Calculated properties

Formula	Space group	Method	Lowest optical phonon at the zone centre (negative if imaginary) [cm⁻¹]
MgSiO3	C2/m, no. 12	SevenNet-0 (machine-learned potential)	135.9
Ga2Al2As3Sb	R3m, no. 160	PET-MAD-S 1.6 (machine-learned potential)	48.51